Calculated properties

According to r²SCAN on r²SCAN+rVV10 geometries, a surface O atom (bonded to H and La, and to Ta of the adsorbate; donating an H bond to O; 0.3 Å above the adsorbate-free surface's top heavy atom) beside the adsorbed product of the step O-Ta(NMe2)4* + H2O → O-Ta(NMe2)3(OH)* + HNMe2 (earlier: Ta(NMe2)5 binds at O-H and loses NMe2 as HNMe2) on hydroxylated h-La2O3(0001) with 10.0 OH nm⁻² (surface coverage 0.83 nm⁻²) (remark: one of several forms of this termination; the surface is metastable, as it has a lower form; the product may have lower forms; a little less sure, as it converged slowly) has a Bader charge of O (with the core hole, counting its charge) of -1.04 e.
At the DLPNO-CCSD(T)/CBS//B3LYP-D4 plus ωB97M-V/SMD solvation with no outer waters and a literature proton hydration energy level, the aqueous half-reaction [GeCl(OH)3] + 2 e⁻ ⇌ [GeOCl(OH)]²⁻ + H2O (remark: the same calculation in ωB97M-V/SMD missed its lab check; the method's mean absolute error on like measurements is 0.29 V) shows a standard reduction potential vs SHE of -1.00 V.
At the ωB97M-V//ωB97X-D3(BJ) level, the gas-phase reaction MoOCl4 + Si(OH)(OSiH3)3 → MoO(OH)Cl3 + SiCl(OSiH3)3 (second reactant: a molecular model of a lone silanol; surface modeled: silica) (remark: not checked against measurements) shows a Gibbs energy of reaction at 100 °C and 1 bar of 8.1 kJ/mol, a Gibbs energy of reaction at 200 °C and 1 bar of 7.8 kJ/mol, a Gibbs energy of reaction at 300 °C and 1 bar of 7.7 kJ/mol and a Gibbs energy of reaction at 400 °C and 1 bar of 7.6 kJ/mol.
At the HSE06 hybrid DFT level, a Ga dopant on a Hf site complexed with a vacant O site in HfZrO4 in Pc, monoclinic (polar orthorhombic phase, Hf and Zr in alternate (001) planes, charge +2, spin 1/2, on the O site with 2 Hf and 1 Zr at a mean 2.11 Å, about C1 symmetry, nucleus: O with 1 Hf at 2.07 Å, 2 Zr at 2.07 to 2.19 Å and 1 Ga at 2.37 Å, 2.71 Å from the atom with the most spin) shows an isotropic ¹⁷O hyperfine coupling a of -8.56 MHz, an axial ¹⁷O hyperfine coupling b (A∥ = a + 2b) of -6.01 MHz, a quadrupole coupling eQVzz/h of ¹⁷O of -1.56 MHz, a field-gradient asymmetry η of 0.22, a net spin on the atom (in its Voronoi cell) of 0.032 electrons and a net s spin on the atom (in its PAW sphere) of 0.001 electrons.
According to rev-vdW-DF2, the band of the Al-C stretch of CH3 bonded to Al (mixed with the motion of the slab's own bonds; one mode per cell) at the reacting site after the step AlMe2* → AlMe* + Me* (earlier: AlMe3 monomer dissociates at its bond to Me) on bare amorphous InGaZnO4 (1.2 nm² cell) (remark: not checked against measurements; one small patch, and a learned potential made the glass; the product may have lower forms) has an infrared intensity (per cell, field normal to the surface) of 3.6 km/mol.
According to PBEsol on rescaled r²SCAN geometries, a free-standing [010] NW (diameter 1.36 nm) of orthorhombic PdSi in Pnma, orthorhombic (34 atoms per unit cell, composition Pd17Si17) (remark: this method missed its lab check on elements' work functions) has a work function of 4.83 eV.
At the r²SCAN ΔSCF on r²SCAN+rVV10 geometries level, a surface O atom (bonded to 2 H and Zn; donating 3 H bonds to O; 0.5 Å above the adsorbate-free surface's top heavy atom) beside reacted H2O2 (split into HO2 (on Zn) and H (on O)) on hydroxylated wurtzite ZnO(0001), with 5.6 bridging OH per nm² (coverage 0.92 per nm²) (remark: the slab has an unscreened polarization field; other products may be lower) shows a final-state (screening) part of the O 1s shift (relative to the substrate's own line) of 1.80 eV.
According to r²SCAN+rVV10, RuCp2 adsorbed on bare tetragonal W2N(001), of the β-Mo2N type (molecular adsorbate, areal density 0.68 nm⁻²) (remark: partly dissociated, with a bond stretched by over 18%; the surface is metastable, as it has a lower form) has a largest change in C-H bond length on adsorption of 0.082 Å.
At the binary-encounter-Bethe (BEB) theory on G0W0 levels//ωB97X-D3(BJ) level, gaseous AlMe(iPr) (name: isopropyl(methyl)aluminium) (remark: not checked against measurements) shows an electron-impact ionization rate coefficient (Maxwellian electrons, kT = 2 eV) of 9.1e-16 m³/s, an electron-impact ionization rate coefficient (Maxwellian electrons, kT = 3 eV) of 5.3e-15 m³/s, an electron-impact ionization rate coefficient (Maxwellian electrons, kT = 5 eV) of 2.8e-14 m³/s and an electron-impact ionization rate coefficient (Maxwellian electrons, kT = 10 eV) of 1.3e-13 m³/s.
According to CCSD(T)//ωB97X-D3(BJ), RhCl3 + BBr3 → RhBrCl2 + BBr2Cl (gas-phase ligand exchange) (remark: not checked against measurements; a ground state's spin is unsure; a lower saddle may exist; its basis overbinds saddles with such heavy atoms, so the barrier is probably too low) has a transition-state enthalpy at 298 K (relative to the separated reactants, singlet path, step 2 of 2) of -95.5 kJ/mol.
At the binary-encounter-Bethe (BEB) theory on Hartree-Fock orbitals with an ωB97M-V threshold level, gaseous Fe(CO)3(PF3) (name: tricarbonyl(trifluorophosphine)iron) (remark: not checked against measurements; its ionization threshold is unsure; a ground state's spin is unsure) shows a total electron-impact ionization cross section at 70 eV of 14.3 Å², a total electron-impact ionization cross section at 100 eV of 15.2 Å², a total electron-impact ionization cross section at 200 eV of 13.8 Å², a total electron-impact ionization cross section at 500 eV of 9.11 Å² and a total electron-impact ionization cross section at 1000 eV of 5.80 Å².
At the RPBE level, cubic CoAl in Pm-3m, cubic (under uniaxial tension along [110], all other stress components relaxed) shows a true tensile stress (at 1% tensile strain) of 2.75 GPa, a true tensile stress (at 2.5% tensile strain) of 6.77 GPa, a true tensile stress (at 5% tensile strain) of 12.8 GPa, a true tensile stress (at 7.5% tensile strain) of 18.0 GPa and a true tensile stress (at 10% tensile strain) of 22.3 GPa.